We ran DFT-PBEsol on monoclinic Ti4Co2AgIn4 [P2/m] (+1.2% isotropic strain within the (001) plane) (remark: doubtful: the average over energy may be far from the value at the Fermi level itself, and can even change the other way) and found that its density of electronic states g(E) within roughly 0.4 eV on either side of the Fermi level is 0.721 states/eV per atom.